{"formula": "ordered Al1.5In0.5BPAs2", "sg": "#5", "xc": "PBE", "mean bond length at the In site for 4-fold coordination [Å]": 2.544, "mean bond length at the Al site for 4-fold coordination [Å]": 2.402}